Relaxed structures from a DFT study of Sn at the Σ7 (321)[-111] symmetric tilt grain boundary in fcc Rh

They can include metastable forms and reference structures, such as a clean host or a free molecule. Learned potentials proposed many of the starting structures, and made any amorphous part.

A periodic cell (Rh143Sn), relaxed in r2SCAN with the first 24 atoms held:
144
Lattice="8.7772 -4.1051 0 2.1943 8.2103 0 0 0 24.8754" pbc="T T T"
Rh 4.859 -0.434 0.525
Rh 2.664 3.671 0.525
Rh 9.247 3.671 0.525
Rh 2.851 1.184 0.847
Rh 9.433 1.184 0.847
Rh 7.239 5.289 0.847
Rh 9.316 -1.677 1.377
Rh 7.122 2.428 1.377
Rh 4.928 6.534 1.377
Rh 0.515 -0.152 1.903
Rh 7.097 -0.152 1.903
Rh 4.903 3.953 1.903
Rh 3.806 -0.152 22.973
Rh 1.611 3.953 22.973
Rh 8.194 3.953 22.973
Rh 6.025 -1.676 23.498
Rh 3.831 2.429 23.498
Rh 10.413 2.429 23.498
Rh 8.336 -2.921 24.029
Rh 6.142 1.184 24.029
Rh 3.947 5.289 24.029
Rh 1.568 -0.434 24.351
Rh 8.15 -0.434 24.351
Rh 5.956 3.671 24.351
Rh 7.135 -2.77 2.415
Rh 4.941 1.335 2.417
Rh 2.747 5.44 2.418
Rh 4.926 -1.329 2.94
Rh 2.732 2.776 2.941
Rh 9.316 2.775 2.942
Rh 2.731 0.144 3.404
Rh 9.314 0.144 3.402
Rh 7.119 4.249 3.401
Rh 0.545 1.615 3.929
Rh 7.13 1.618 3.928
Rh 4.935 5.723 3.93
Rh 7.13 -1.022 4.431
Rh 4.937 3.083 4.433
Rh 2.743 7.186 4.435
Rh 4.938 0.438 4.954
Rh 2.744 4.545 4.954
Rh 9.325 4.545 4.951
Rh 4.938 -2.207 5.456
Rh 2.745 1.901 5.459
Rh 9.328 1.898 5.461
Rh 2.735 -0.738 5.942
Rh 9.318 -0.736 5.939
Rh 7.123 3.37 5.935
Rh 0.552 0.75 6.466
Rh 7.134 0.742 6.471
Rh 4.937 4.85 6.479
Rh 7.126 -1.888 6.956
Rh 4.933 2.214 6.956
Rh 2.736 6.324 6.965
Rh 4.931 -0.434 7.459
Rh 2.731 3.662 7.45
Rh 9.32 3.681 7.451
Rh 2.741 1.021 7.979
Rh 9.325 1.036 7.984
Rh 7.127 5.135 7.983
Rh 9.323 -1.604 8.492
Rh 7.107 2.493 8.474
Rh 4.929 6.597 8.496
Rh 0.562 -0.123 9.016
Rh 7.145 -0.132 9.008
Rh 4.937 3.967 9.011
Rh 7.137 -2.764 9.476
Rh 4.953 1.332 9.475
Rh 2.743 5.416 9.472
Rh 4.934 -1.32 9.997
Rh 2.738 2.769 9.99
Rh 9.276 2.799 9.955
Rh 2.782 0.157 10.51
Rh 9.361 0.171 10.54
Rh 7.146 4.261 10.516
Rh 0.56 1.716 11.066
Rh 7.153 1.672 11.061
Rh 4.979 5.772 11.051
Rh 7.03 -1.131 11.558
Rh 4.865 2.929 11.561
Sn 2.545 7.004 11.679
Rh 5.008 0.44 11.905
Rh 2.836 4.446 11.92
Rh 9.333 4.599 11.895
Rh 8.307 0.436 12.976
Rh 1.787 0.464 12.956
Rh 6.13 4.535 12.972
Rh 3.765 -1.185 13.308
Rh 8.146 2.923 13.312
Rh 1.542 2.933 13.357
Rh 3.892 1.693 13.829
Rh 6.053 -2.429 13.85
Rh 1.653 5.692 13.915
Rh 6.07 0.152 14.341
Rh 10.459 4.245 14.335
Rh 3.882 4.256 14.352
Rh 8.227 -1.334 14.885
Rh 6.05 2.773 14.875
Rh 3.847 6.883 14.867
Rh 1.665 1.316 15.405
Rh 8.24 1.315 15.41
Rh 6.05 5.431 15.397
Rh 3.859 -0.142 15.86
Rh 1.659 3.936 15.908
Rh 8.249 3.959 15.861
Rh 6.042 -1.614 16.391
Rh 3.854 2.49 16.385
Rh 10.435 2.489 16.393
Rh 8.237 -3.089 16.889
Rh 6.037 1.02 16.892
Rh 3.846 5.13 16.894
Rh 1.648 -0.442 17.418
Rh 8.229 -0.442 17.425
Rh 6.038 3.668 17.414
Rh 1.65 2.201 17.926
Rh 8.231 2.208 17.917
Rh 6.035 6.312 17.916
Rh 3.85 0.736 18.398
Rh 1.656 4.844 18.41
Rh 8.24 4.842 18.397
Rh 6.033 -0.744 18.936
Rh 3.842 3.363 18.935
Rh 10.423 3.362 18.939
Rh 8.235 -2.217 19.419
Rh 6.042 1.892 19.417
Rh 3.849 5.996 19.422
Rh 1.654 0.429 19.921
Rh 8.234 0.433 19.923
Rh 6.042 4.538 19.918
Rh 3.845 -1.028 20.443
Rh 1.651 3.076 20.443
Rh 8.234 3.078 20.441
Rh 6.036 -2.493 20.946
Rh 3.842 1.612 20.946
Rh 1.647 5.717 20.95
Rh 6.025 0.14 21.473
Rh 3.831 4.244 21.474
Rh 10.413 4.245 21.476
Rh 8.22 -1.332 21.934
Rh 6.026 2.774 21.933
Rh 3.832 6.877 21.936
Rh 1.651 1.331 22.456
Rh 8.233 1.333 22.457
Rh 6.039 5.437 22.456

A periodic cell (Rh143Sn), relaxed in r2SCAN with the first 24 atoms held:
144
Lattice="8.7772 -4.1051 0 2.1943 8.2103 0 0 0 24.8754" pbc="T T T"
Rh 4.859 -0.434 0.525
Rh 2.664 3.671 0.525
Rh 9.247 3.671 0.525
Rh 2.851 1.184 0.847
Rh 9.433 1.184 0.847
Rh 7.239 5.289 0.847
Rh 9.316 -1.677 1.377
Rh 7.122 2.428 1.377
Rh 4.928 6.534 1.377
Rh 0.515 -0.152 1.903
Rh 7.097 -0.152 1.903
Rh 4.903 3.953 1.903
Rh 3.806 -0.152 22.973
Rh 1.611 3.953 22.973
Rh 8.194 3.953 22.973
Rh 6.025 -1.676 23.498
Rh 3.831 2.429 23.498
Rh 10.413 2.429 23.498
Rh 8.336 -2.921 24.029
Rh 6.142 1.184 24.029
Rh 3.947 5.289 24.029
Rh 1.568 -0.434 24.351
Rh 8.15 -0.434 24.351
Rh 5.956 3.671 24.351
Rh 7.137 -2.773 2.419
Rh 4.943 1.332 2.418
Rh 2.749 5.437 2.418
Rh 4.928 -1.334 2.942
Rh 2.736 2.773 2.94
Rh 9.318 2.773 2.941
Rh 2.734 0.137 3.4
Rh 9.316 0.138 3.403
Rh 7.121 4.244 3.403
Rh 0.55 1.612 3.926
Rh 7.134 1.612 3.929
Rh 4.941 5.716 3.931
Rh 7.136 -1.031 4.434
Rh 4.941 3.075 4.435
Rh 2.747 7.178 4.435
Rh 4.943 0.431 4.954
Rh 2.749 4.534 4.953
Rh 9.331 4.535 4.957
Rh 4.942 -2.217 5.459
Rh 2.749 1.889 5.451
Rh 9.33 1.888 5.455
Rh 2.746 -0.741 5.941
Rh 9.326 -0.746 5.945
Rh 7.129 3.359 5.94
Rh 0.557 0.736 6.469
Rh 7.142 0.735 6.473
Rh 4.947 4.839 6.481
Rh 2.746 6.312 6.939
Rh 7.134 -1.907 6.956
Rh 4.937 2.204 6.962
Rh 4.945 -0.444 7.456
Rh 2.743 3.661 7.457
Rh 9.325 3.658 7.46
Rh 2.75 1.007 7.972
Rh 9.326 1.014 7.991
Rh 7.136 5.118 7.988
Rh 9.335 -1.62 8.491
Rh 7.135 2.483 8.488
Rh 4.948 6.59 8.49
Rh 0.564 -0.152 8.993
Rh 7.135 -0.16 8.994
Rh 4.943 3.956 9.019
Rh 2.741 5.445 9.443
Rh 7.15 -2.79 9.481
Rh 4.951 1.318 9.482
Rh 4.96 -1.328 9.992
Rh 2.751 2.748 9.975
Rh 9.329 2.762 9.997
Rh 2.773 0.141 10.533
Rh 9.318 0.115 10.532
Rh 7.166 4.241 10.536
Rh 0.565 1.64 11.045
Rh 7.171 1.647 11.043
Rh 5.027 5.791 11.037
Rh 2.657 7.12 11.515
Rh 7.04 -1.185 11.575
Rh 4.916 2.915 11.563
Rh 5.021 0.421 11.907
Rh 9.385 4.536 11.912
Sn 2.887 4.558 11.963
Rh 1.749 0.426 12.98
Rh 8.278 0.446 12.988
Rh 6.13 4.559 12.987
Rh 3.744 -1.172 13.312
Rh 1.457 2.897 13.275
Rh 8.107 2.926 13.294
Rh 6.058 -2.412 13.822
Rh 3.855 1.677 13.818
Rh 1.628 5.815 13.862
Rh 10.461 4.275 14.334
Rh 6.052 0.168 14.35
Rh 3.899 4.253 14.415
Rh 8.206 -1.315 14.897
Rh 6.03 2.781 14.881
Rh 3.829 6.886 14.879
Rh 1.651 1.339 15.394
Rh 8.227 1.341 15.406
Rh 6.047 5.45 15.407
Rh 3.848 -0.126 15.864
Rh 1.656 3.97 15.858
Rh 8.242 3.976 15.852
Rh 6.031 -1.601 16.389
Rh 3.836 2.49 16.397
Rh 10.421 2.506 16.397
Rh 8.223 -3.07 16.89
Rh 6.029 1.035 16.898
Rh 3.836 5.143 16.907
Rh 1.639 -0.424 17.417
Rh 8.225 -0.424 17.419
Rh 6.03 3.679 17.417
Rh 1.639 2.218 17.915
Rh 8.223 2.22 17.918
Rh 6.029 6.327 17.918
Rh 3.842 0.746 18.405
Rh 1.65 4.853 18.401
Rh 8.232 4.854 18.398
Rh 6.027 -0.734 18.937
Rh 3.834 3.37 18.938
Rh 10.415 3.372 18.936
Rh 8.23 -2.205 19.417
Rh 6.037 1.901 19.42
Rh 3.841 6.007 19.422
Rh 1.647 0.44 19.92
Rh 8.23 0.44 19.92
Rh 6.037 4.546 19.919
Rh 3.841 -1.022 20.445
Rh 1.647 3.084 20.44
Rh 8.23 3.085 20.441
Rh 6.032 -2.489 20.947
Rh 3.837 1.616 20.947
Rh 1.643 5.723 20.947
Rh 6.023 0.145 21.473
Rh 3.828 4.249 21.473
Rh 10.411 4.249 21.473
Rh 8.219 -1.328 21.932
Rh 6.024 2.777 21.933
Rh 3.829 6.882 21.935
Rh 1.649 1.334 22.456
Rh 8.232 1.335 22.457
Rh 6.037 5.439 22.457

A periodic cell (Rh143Sn), relaxed in r2SCAN with the first 24 atoms held:
144
Lattice="8.7772 -4.1051 0 2.1943 8.2103 0 0 0 24.8754" pbc="T T T"
Rh 4.859 -0.434 0.525
Rh 2.664 3.671 0.525
Rh 9.247 3.671 0.525
Rh 2.851 1.184 0.847
Rh 9.433 1.184 0.847
Rh 7.239 5.289 0.847
Rh 9.316 -1.677 1.377
Rh 7.122 2.428 1.377
Rh 4.928 6.534 1.377
Rh 0.515 -0.152 1.903
Rh 7.097 -0.152 1.903
Rh 4.903 3.953 1.903
Rh 3.806 -0.152 22.973
Rh 1.611 3.953 22.973
Rh 8.194 3.953 22.973
Rh 6.025 -1.676 23.498
Rh 3.831 2.429 23.498
Rh 10.413 2.429 23.498
Rh 8.336 -2.921 24.029
Rh 6.142 1.184 24.029
Rh 3.947 5.289 24.029
Rh 1.568 -0.434 24.351
Rh 8.15 -0.434 24.351
Rh 5.956 3.671 24.351
Rh 7.135 -2.77 2.419
Rh 4.94 1.337 2.419
Rh 2.746 5.441 2.416
Rh 4.927 -1.326 2.942
Rh 2.732 2.779 2.944
Rh 9.314 2.779 2.942
Rh 2.729 0.146 3.404
Rh 9.311 0.144 3.4
Rh 7.117 4.251 3.403
Rh 0.544 1.619 3.928
Rh 7.125 1.619 3.93
Rh 4.933 5.725 3.928
Rh 7.126 -1.02 4.432
Rh 4.934 3.084 4.435
Rh 2.74 7.193 4.433
Rh 4.935 0.443 4.96
Rh 2.743 4.553 4.954
Rh 9.322 4.551 4.959
Rh 4.934 -2.2 5.455
Rh 2.739 1.903 5.46
Rh 9.32 1.905 5.453
Rh 2.73 -0.731 5.943
Rh 9.314 -0.725 5.922
Rh 7.119 3.371 5.941
Rh 7.131 0.748 6.481
Rh 0.545 0.75 6.478
Rh 4.938 4.856 6.475
Rh 7.12 -1.88 6.961
Rh 4.929 2.221 6.965
Rh 2.73 6.317 6.953
Rh 4.925 -0.426 7.465
Rh 2.734 3.686 7.454
Rh 9.315 3.685 7.455
Rh 2.73 1.038 7.986
Rh 9.316 1.039 7.979
Rh 7.104 5.139 7.976
Rh 9.306 -1.588 8.458
Rh 7.123 2.502 8.495
Rh 4.92 6.612 8.494
Rh 0.546 -0.135 9.01
Rh 7.133 -0.128 9.034
Rh 4.945 3.986 9.013
Rh 7.093 -2.768 9.466
Rh 4.939 1.339 9.488
Rh 2.742 5.448 9.486
Rh 4.914 -1.318 9.996
Rh 2.765 2.804 9.966
Rh 9.309 2.809 9.989
Rh 2.765 0.155 10.524
Rh 9.341 0.224 10.53
Rh 7.134 4.269 10.523
Sn 0.569 1.743 11.119
Rh 7.133 1.69 11.079
Rh 4.949 5.792 11.071
Rh 6.93 -1.176 11.626
Rh 4.818 2.936 11.592
Rh 2.604 7.014 11.615
Rh 4.988 0.46 11.913
Rh 2.828 4.545 11.903
Rh 9.358 4.508 11.913
Rh 1.769 0.409 12.999
Rh 8.318 0.408 12.969
Rh 6.132 4.52 12.968
Rh 3.773 -1.206 13.298
Rh 8.131 2.888 13.316
Rh 1.62 2.981 13.415
Rh 6.065 -2.453 13.842
Rh 3.875 1.668 13.84
Rh 1.67 5.753 13.835
Rh 6.079 0.131 14.339
Rh 3.892 4.248 14.347
Rh 10.47 4.238 14.355
Rh 8.244 -1.349 14.879
Rh 6.048 2.761 14.884
Rh 3.856 6.852 14.882
Rh 1.668 1.311 15.409
Rh 8.249 1.308 15.4
Rh 6.064 5.417 15.396
Rh 3.865 -0.158 15.858
Rh 8.256 3.945 15.866
Rh 1.669 3.952 15.9
Rh 6.052 -1.626 16.392
Rh 3.858 2.477 16.391
Rh 10.441 2.479 16.386
Rh 8.241 -3.094 16.89
Rh 6.045 1.008 16.887
Rh 3.856 5.117 16.893
Rh 1.655 -0.451 17.42
Rh 8.235 -0.449 17.42
Rh 6.044 3.656 17.417
Rh 1.653 2.197 17.929
Rh 8.236 2.197 17.916
Rh 6.043 6.304 17.915
Rh 3.855 0.728 18.398
Rh 1.662 4.837 18.404
Rh 8.245 4.834 18.399
Rh 6.038 -0.751 18.935
Rh 3.845 3.354 18.936
Rh 10.427 3.353 18.934
Rh 8.239 -2.222 19.42
Rh 6.046 1.884 19.417
Rh 3.853 5.988 19.421
Rh 1.656 0.425 19.921
Rh 8.24 0.427 19.919
Rh 6.045 4.531 19.919
Rh 3.848 -1.033 20.442
Rh 1.655 3.073 20.445
Rh 8.237 3.072 20.441
Rh 6.038 -2.498 20.946
Rh 3.845 1.606 20.946
Rh 1.649 5.713 20.949
Rh 6.027 0.136 21.472
Rh 3.833 4.242 21.474
Rh 10.415 4.241 21.473
Rh 8.222 -1.334 21.934
Rh 6.028 2.771 21.932
Rh 3.834 6.875 21.934
Rh 1.652 1.329 22.456
Rh 8.234 1.331 22.456
Rh 6.04 5.435 22.456

A periodic cell (Rh143Sn), relaxed in r2SCAN with the first 24 atoms held:
144
Lattice="8.7772 -4.1051 0 2.1943 8.2103 0 0 0 24.8754" pbc="T T T"
Rh 4.859 -0.434 0.525
Rh 2.664 3.671 0.525
Rh 9.247 3.671 0.525
Rh 2.851 1.184 0.847
Rh 9.433 1.184 0.847
Rh 7.239 5.289 0.847
Rh 9.316 -1.677 1.377
Rh 7.122 2.428 1.377
Rh 4.928 6.534 1.377
Rh 0.515 -0.152 1.903
Rh 7.097 -0.152 1.903
Rh 4.903 3.953 1.903
Rh 3.806 -0.152 22.973
Rh 1.611 3.953 22.973
Rh 8.194 3.953 22.973
Rh 6.025 -1.676 23.498
Rh 3.831 2.429 23.498
Rh 10.413 2.429 23.498
Rh 8.336 -2.921 24.029
Rh 6.142 1.184 24.029
Rh 3.947 5.289 24.029
Rh 1.568 -0.434 24.351
Rh 8.15 -0.434 24.351
Rh 5.956 3.671 24.351
Rh 7.139 -2.77 2.418
Rh 4.945 1.335 2.419
Rh 2.752 5.44 2.42
Rh 4.935 -1.33 2.944
Rh 2.739 2.777 2.944
Rh 9.321 2.774 2.942
Rh 2.739 0.143 3.4
Rh 9.32 0.14 3.4
Rh 7.125 4.246 3.402
Rh 0.557 1.616 3.927
Rh 7.137 1.615 3.928
Rh 4.945 5.719 3.929
Rh 7.145 -1.024 4.439
Rh 4.948 3.079 4.437
Rh 2.758 7.187 4.436
Rh 4.952 0.438 4.956
Rh 2.757 4.541 4.959
Rh 9.339 4.545 4.951
Rh 9.342 1.902 5.441
Rh 4.954 -2.213 5.456
Rh 2.756 1.897 5.459
Rh 2.758 -0.739 5.938
Rh 9.334 -0.74 5.941
Rh 7.139 3.365 5.942
Rh 0.569 0.728 6.463
Rh 7.152 0.743 6.477
Rh 4.957 4.847 6.481
Rh 7.146 -1.89 6.961
Rh 4.951 2.212 6.965
Rh 2.756 6.315 6.958
Rh 4.939 -0.439 7.454
Rh 2.756 3.671 7.469
Rh 9.343 3.674 7.454
Rh 2.761 1.03 7.988
Rh 9.35 1.031 7.957
Rh 7.152 5.133 7.986
Rh 9.351 -1.624 8.475
Rh 7.155 2.493 8.493
Rh 4.967 6.611 8.486
Rh 0.579 -0.141 9.011
Rh 7.142 -0.144 9.014
Rh 4.975 3.966 9.029
Rh 7.161 -2.761 9.487
Rh 4.981 1.32 9.481
Rh 2.811 5.45 9.475
Rh 4.949 -1.326 10.001
Rh 2.798 2.761 9.991
Rh 9.334 2.813 9.978
Rh 2.787 0.161 10.532
Rh 7.176 4.271 10.537
Sn 9.366 0.164 10.633
Rh 0.558 1.619 11.043
Rh 4.979 5.801 11.043
Rh 7.145 1.709 11.071
Rh 6.983 -1.22 11.62
Rh 4.854 2.903 11.586
Rh 2.637 7.006 11.596
Rh 5.017 0.423 11.915
Rh 9.404 4.521 11.928
Rh 2.916 4.534 11.96
Rh 1.716 0.427 12.972
Rh 8.224 0.435 13.025
Rh 6.091 4.536 12.969
Rh 3.721 -1.183 13.292
Rh 1.51 2.925 13.293
Rh 8.102 2.93 13.316
Rh 6.03 -2.439 13.833
Rh 3.836 1.682 13.812
Rh 1.637 5.774 13.821
Rh 10.439 4.253 14.348
Rh 6.011 0.138 14.379
Rh 3.86 4.25 14.377
Rh 8.202 -1.339 14.887
Rh 6.011 2.767 14.876
Rh 3.816 6.873 14.87
Rh 1.635 1.328 15.388
Rh 8.217 1.331 15.415
Rh 6.029 5.434 15.392
Rh 3.822 -0.143 15.864
Rh 1.636 3.962 15.855
Rh 8.223 3.961 15.865
Rh 6.016 -1.619 16.393
Rh 3.822 2.489 16.385
Rh 10.408 2.488 16.382
Rh 8.212 -3.087 16.894
Rh 6.012 1.024 16.896
Rh 3.823 5.131 16.892
Rh 1.626 -0.435 17.411
Rh 8.21 -0.438 17.416
Rh 6.016 3.669 17.413
Rh 1.628 2.209 17.912
Rh 8.211 2.21 17.921
Rh 6.015 6.314 17.915
Rh 3.83 0.739 18.4
Rh 1.639 4.843 18.397
Rh 8.221 4.843 18.401
Rh 6.016 -0.743 18.935
Rh 3.823 3.363 18.932
Rh 10.405 3.36 18.934
Rh 8.222 -2.213 19.417
Rh 6.027 1.894 19.419
Rh 3.832 5.998 19.416
Rh 1.639 0.433 19.917
Rh 8.223 0.433 19.919
Rh 6.028 4.539 19.917
Rh 3.833 -1.028 20.442
Rh 1.639 3.078 20.439
Rh 8.222 3.077 20.445
Rh 6.026 -2.493 20.947
Rh 3.831 1.612 20.945
Rh 1.637 5.717 20.945
Rh 6.017 0.14 21.471
Rh 3.823 4.245 21.471
Rh 10.405 4.245 21.471
Rh 8.215 -1.332 21.933
Rh 6.019 2.773 21.935
Rh 3.825 6.879 21.933
Rh 1.646 1.331 22.454
Rh 8.229 1.331 22.456
Rh 6.035 5.437 22.455

A periodic cell (Rh143Sn), relaxed in r2SCAN with the first 24 atoms held:
144
Lattice="8.7772 -4.1051 0 2.1943 8.2103 0 0 0 24.8754" pbc="T T T"
Rh 4.859 -0.434 0.525
Rh 2.664 3.671 0.525
Rh 9.247 3.671 0.525
Rh 2.851 1.184 0.847
Rh 9.433 1.184 0.847
Rh 7.239 5.289 0.847
Rh 9.316 -1.677 1.377
Rh 7.122 2.428 1.377
Rh 4.928 6.534 1.377
Rh 0.515 -0.152 1.903
Rh 7.097 -0.152 1.903
Rh 4.903 3.953 1.903
Rh 3.806 -0.152 22.973
Rh 1.611 3.953 22.973
Rh 8.194 3.953 22.973
Rh 6.025 -1.676 23.498
Rh 3.831 2.429 23.498
Rh 10.413 2.429 23.498
Rh 8.336 -2.921 24.029
Rh 6.142 1.184 24.029
Rh 3.947 5.289 24.029
Rh 1.568 -0.434 24.351
Rh 8.15 -0.434 24.351
Rh 5.956 3.671 24.351
Rh 7.136 -2.769 2.417
Rh 4.94 1.334 2.421
Rh 2.747 5.437 2.421
Rh 4.928 -1.328 2.946
Rh 2.734 2.775 2.945
Rh 9.321 2.778 2.945
Rh 2.73 0.143 3.403
Rh 9.314 0.142 3.407
Rh 7.118 4.25 3.401
Rh 0.546 1.617 3.934
Rh 7.135 1.624 3.912
Rh 4.937 5.718 3.931
Rh 7.132 -1.025 4.436
Rh 4.938 3.08 4.441
Rh 2.749 7.183 4.436
Rh 9.327 4.528 4.948
Rh 4.937 0.438 4.958
Rh 2.746 4.541 4.967
Rh 4.94 -2.208 5.458
Rh 2.746 1.896 5.467
Rh 9.329 1.894 5.462
Rh 2.722 -0.745 5.941
Rh 7.126 3.37 5.946
Rh 9.317 -0.739 5.953
Rh 0.552 0.74 6.483
Rh 7.133 0.752 6.454
Rh 4.946 4.849 6.488
Rh 7.127 -1.914 6.94
Rh 4.935 2.211 6.972
Rh 2.748 6.323 6.967
Rh 4.905 -0.436 7.456
Rh 2.741 3.671 7.476
Rh 9.319 3.672 7.469
Rh 2.745 1.021 7.993
Rh 9.349 1.043 7.98
Rh 7.129 5.16 7.998
Rh 9.349 -1.637 8.499
Rh 7.12 2.543 8.496
Rh 4.928 6.6 8.509
Rh 0.555 -0.146 9.028
Rh 4.939 3.975 9.039
Sn 7.134 -0.131 9.072
Rh 7.133 -2.812 9.508
Rh 4.907 1.361 9.507
Rh 2.745 5.437 9.498
Rh 2.721 2.787 10.029
Rh 9.309 2.751 10.027
Rh 4.89 -1.347 10.051
Rh 2.762 0.156 10.54
Rh 7.156 4.265 10.544
Rh 9.38 0.16 10.587
Rh 0.547 1.67 11.068
Rh 7.141 1.718 11.132
Rh 4.929 5.78 11.081
Rh 4.81 2.924 11.616
Rh 2.626 7.031 11.595
Rh 7.023 -1.195 11.671
Rh 5.009 0.436 11.92
Rh 2.828 4.55 11.935
Rh 9.393 4.524 11.926
Rh 1.731 0.429 12.968
Rh 8.325 0.437 12.996
Rh 6.122 4.531 12.969
Rh 3.738 -1.192 13.292
Rh 1.541 2.914 13.29
Rh 8.133 2.926 13.326
Rh 6.045 -2.445 13.843
Rh 3.856 1.67 13.829
Rh 1.667 5.783 13.836
Rh 6.074 0.147 14.346
Rh 3.879 4.254 14.345
Rh 10.463 4.255 14.347
Rh 8.231 -1.337 14.877
Rh 6.035 2.768 14.877
Rh 3.845 6.877 14.873
Rh 1.661 1.325 15.392
Rh 8.246 1.327 15.407
Rh 6.047 5.431 15.394
Rh 3.858 -0.144 15.854
Rh 1.664 3.96 15.854
Rh 8.245 3.961 15.867
Rh 6.039 -1.616 16.385
Rh 3.845 2.49 16.381
Rh 10.432 2.491 16.386
Rh 8.232 -3.081 16.888
Rh 6.036 1.022 16.887
Rh 3.842 5.127 16.886
Rh 1.648 -0.437 17.411
Rh 8.229 -0.438 17.414
Rh 6.034 3.668 17.412
Rh 1.646 2.208 17.911
Rh 8.229 2.208 17.917
Rh 6.034 6.313 17.912
Rh 3.849 0.739 18.395
Rh 1.654 4.843 18.395
Rh 8.238 4.844 18.398
Rh 6.032 -0.742 18.933
Rh 3.838 3.362 18.931
Rh 10.421 3.363 18.933
Rh 8.234 -2.213 19.416
Rh 6.04 1.893 19.415
Rh 3.846 5.997 19.414
Rh 1.651 0.433 19.916
Rh 8.234 0.433 19.917
Rh 6.039 4.538 19.916
Rh 3.844 -1.027 20.439
Rh 1.65 3.078 20.438
Rh 8.233 3.079 20.441
Rh 6.035 -2.493 20.945
Rh 3.84 1.612 20.943
Rh 1.646 5.716 20.944
Rh 6.024 0.141 21.471
Rh 3.829 4.245 21.471
Rh 10.412 4.245 21.472
Rh 8.221 -1.332 21.932
Rh 6.025 2.774 21.932
Rh 3.831 6.879 21.932
Rh 1.65 1.332 22.454
Rh 8.233 1.331 22.453
Rh 6.039 5.438 22.454

A periodic cell (Rh143Sn), relaxed in r2SCAN with the first 24 atoms held:
144
Lattice="8.7772 -4.1051 0 2.1943 8.2103 0 0 0 24.8754" pbc="T T T"
Rh 4.859 -0.434 0.525
Rh 2.664 3.671 0.525
Rh 9.247 3.671 0.525
Rh 2.851 1.184 0.847
Rh 9.433 1.184 0.847
Rh 7.239 5.289 0.847
Rh 9.316 -1.677 1.377
Rh 7.122 2.428 1.377
Rh 4.928 6.534 1.377
Rh 0.515 -0.152 1.903
Rh 7.097 -0.152 1.903
Rh 4.903 3.953 1.903
Rh 3.806 -0.152 22.973
Rh 1.611 3.953 22.973
Rh 8.194 3.953 22.973
Rh 6.025 -1.676 23.498
Rh 3.831 2.429 23.498
Rh 10.413 2.429 23.498
Rh 8.336 -2.921 24.029
Rh 6.142 1.184 24.029
Rh 3.947 5.289 24.029
Rh 1.568 -0.434 24.351
Rh 8.15 -0.434 24.351
Rh 5.956 3.671 24.351
Rh 7.137 -2.774 2.42
Rh 4.943 1.332 2.422
Rh 2.748 5.436 2.422
Rh 4.93 -1.333 2.943
Rh 2.735 2.768 2.942
Rh 9.316 2.772 2.945
Rh 2.734 0.139 3.401
Rh 9.313 0.137 3.401
Rh 7.121 4.242 3.404
Rh 0.551 1.612 3.932
Rh 7.134 1.61 3.933
Rh 4.944 5.72 3.931
Rh 7.136 -1.029 4.434
Rh 4.941 3.074 4.438
Rh 2.747 7.182 4.435
Rh 2.75 4.544 4.934
Rh 4.944 0.43 4.962
Rh 9.332 4.532 4.957
Rh 4.95 -2.217 5.46
Rh 2.749 1.89 5.46
Rh 9.333 1.886 5.464
Rh 2.741 -0.758 5.935
Rh 9.324 -0.747 5.944
Rh 7.13 3.355 5.948
Rh 0.558 0.732 6.474
Rh 7.144 0.73 6.487
Rh 4.949 4.836 6.479
Rh 7.121 -1.91 6.959
Rh 4.936 2.2 6.968
Rh 2.745 6.307 6.967
Rh 2.744 3.673 7.442
Rh 4.941 -0.451 7.464
Rh 9.33 3.66 7.469
Rh 2.752 0.996 7.965
Rh 9.336 1.014 7.997
Rh 7.146 5.127 7.985
Rh 9.302 -1.62 8.48
Rh 7.142 2.481 8.498
Rh 4.943 6.582 8.496
Rh 7.16 -0.158 9.028
Rh 0.562 -0.137 9.02
Rh 4.976 3.958 8.991
Rh 7.141 -2.786 9.495
Rh 4.988 1.287 9.493
Rh 2.757 5.443 9.5
Rh 4.94 -1.343 10.01
Rh 9.322 2.768 10.007
Sn 2.739 2.728 10.081
Rh 7.162 4.243 10.54
Rh 2.759 0.082 10.561
Rh 9.33 0.167 10.57
Rh 0.52 1.622 11.083
Rh 7.148 1.668 11.062
Rh 4.968 5.729 11.053
Rh 7.022 -1.192 11.593
Rh 4.9 2.939 11.611
Rh 2.635 7.046 11.585
Rh 5.022 0.431 11.925
Rh 9.379 4.522 11.925
Rh 2.852 4.586 11.978
Rh 1.726 0.432 12.99
Rh 8.295 0.436 12.981
Rh 6.132 4.562 12.994
Rh 3.725 -1.177 13.294
Rh 1.518 2.926 13.288
Rh 8.106 2.919 13.298
Rh 6.05 -2.41 13.831
Rh 3.849 1.688 13.821
Rh 1.635 5.794 13.842
Rh 6.058 0.161 14.349
Rh 10.449 4.268 14.348
Rh 3.883 4.265 14.365
Rh 8.22 -1.322 14.88
Rh 6.022 2.781 14.877
Rh 3.826 6.883 14.876
Rh 1.649 1.344 15.395
Rh 8.23 1.34 15.399
Rh 6.042 5.451 15.403
Rh 3.845 -0.131 15.856
Rh 1.655 3.973 15.854
Rh 8.237 3.974 15.856
Rh 6.031 -1.604 16.387
Rh 3.835 2.496 16.385
Rh 10.419 2.501 16.388
Rh 8.223 -3.072 16.89
Rh 6.028 1.033 16.889
Rh 3.835 5.14 16.892
Rh 1.638 -0.426 17.412
Rh 8.222 -0.428 17.414
Rh 6.027 3.678 17.414
Rh 1.638 2.218 17.915
Rh 8.22 2.217 17.914
Rh 6.028 6.324 17.915
Rh 3.841 0.746 18.397
Rh 1.649 4.852 18.396
Rh 8.231 4.852 18.397
Rh 6.026 -0.734 18.934
Rh 3.832 3.369 18.933
Rh 10.414 3.37 18.933
Rh 8.229 -2.206 19.416
Rh 6.035 1.899 19.416
Rh 3.841 6.005 19.417
Rh 1.646 0.439 19.917
Rh 8.23 0.44 19.917
Rh 6.035 4.545 19.917
Rh 3.84 -1.022 20.441
Rh 1.646 3.083 20.44
Rh 8.229 3.083 20.439
Rh 6.031 -2.489 20.945
Rh 3.837 1.616 20.945
Rh 1.642 5.722 20.945
Rh 6.022 0.144 21.471
Rh 3.827 4.249 21.471
Rh 10.41 4.249 21.472
Rh 8.218 -1.328 21.933
Rh 6.023 2.777 21.933
Rh 3.829 6.882 21.933
Rh 1.649 1.334 22.455
Rh 8.231 1.334 22.455
Rh 6.037 5.439 22.455
